We ran DFT-PBEsol on trigonal indium aluminum nitride (InAl₅N₆) (space group P31m) and found that its volume is 11.2 Å³/atom.
We ran DFT-HSE06 on tetragonal lanthanum rhodium zinc boride (LaRh₂Zn₂B) (space group P4/mmm) and found that its formation energy is -0.71 eV/atom.
When Nb2Ni3RhAl6 (space group I4mm) is calculated with PET-MAD-S 1.6 (machine-learned potential) (remark: without LO-TO splitting), the highest zone-center phonon is 367 cm-1.
When orthorhombic titanium carbide (Ti₄C₃) (space group Cmmm) is calculated with DFT-r2SCAN, the density of states within about 0.2 eV of the Fermi level is 0.444 states/eV per atom.
We ran rVV10 on tetragonal AsCaGeRu₂ (space group I4mm) and found that its formation energy is -0.52 eV/atom.
When Ag5Pd (space group R32) (on the lattice of Ag5In) is calculated with HSE03, the density of states within about 0.2 eV of the Fermi level is 0.246 states/eV per atom.
We ran vdW-DF-cx on TiWP (space group Pmmn) and found that its theoretical band gap is 0.00 eV.
When hexagonal SiSn (space group P6₃mc) is calculated with DFT-PBEsol (remark: without LO-TO splitting), the highest zone-center phonon is 343 cm-1.
When hexagonal BBeMg₂N₃ (space group P6₃/mmc) is calculated with SevenNet-0 (machine-learned potential), the formation energy is -0.89 eV/atom.
We ran DFT-r2SCAN on rhombohedral nickel zirconium fluoride (NiZrF₆) (space group R3̄) and found that its magnetic moment is 0.25 μB/atom.
We ran PET-OMAD-S+D3(BJ) (machine-learned potential) on SeO2 (space group Pmc21) (remark: without LO-TO splitting) and found that its highest zone-center phonon is 889 cm-1.
When monoclinic aluminum scandium nitride (AlScN₂) (space group C2/m) ((100)-plane biaxial strain: +3%, cell clamped out of plane) is calculated with DFT-HSE06, the theoretical band gap is 1.99 eV.